Simulation summary

Calculations on orthorhombic LaNb3O6 (Immm) with r²SCAN yield a formation energy from the elements of -2.9 eV per atom.